When Hf$_2$Te [P4/nmm, tetragonal] is calculated with r²SCAN, the magnetization M is 0.00 μB/atom. We ran OFR2 on B2 FeCo [Pm-3m, cubic] and found that its magnetization M is 2.30 μB/atom. Experiment gives it a saturation moment per atom of 2.4 μB (nearly complete atomic order). We ran r²SCAN on CsBaSr$_2$Ge$_4$ [Pmmn, orthorhombic] and found that its magnetization M is 0.00 μB/atom. We ran r²SCAN on BaGeC [Immm, orthorhombic] and found that its magnetization M is 0.00 μB/atom. We ran r²SCAN+rVV10 on Sc$_4$Te$_4$Se [C2/m, monoclinic] and found that its magnetization M is 0.00 μB/atom. We ran r²SCAN on lithium antimonate [C2/m, monoclinic] and found that its magnetization M is 0.00 μB/atom. When Cs2PtGeO4 [P42/n] is calculated with HSEsol, the magnetization M is 0.00 μB/atom. We ran r²SCAN+rVV10 on Cs$_2$La$_2$S$_3$ [P-3m1, trigonal] and found that its magnetization M is 0.00 μB/atom.